4H-lead diiodide, 2D slab, 3 layers
functional: PBE0@PBE
electron affinity χ: 3.3 eV

silver tetrathiophosphate [#31], (100) surface, 3.8 Å film
functional: PBE
electron affinity χ: 3.5 eV

cadmium(II) oxide, thin film exposing the (001) face, about 12 Å thick, with Zn for the outermost Cd
functional: r2SCAN
electron affinity χ: 5.7 eV

LiSrSb [Pnma], (010) surface, 4.7 Å film
functional: LDA
electron affinity χ: 2.8 eV